First-principles data

formula & symmetry & case & theory & distance from Ag to C (the 4 nearest C) [Å] & stretching force constant between Ag and C (the 4 nearest C) [eV/Å²] \\
\hline
cubic carbon (C) & Fd$\bar{3}$m, no. 227 & substitutional silver impurity, neutral charge state, spin magnetic moment 3 μ$_{B}$ & DFT-r2SCAN & 1.90 & 23.2 \\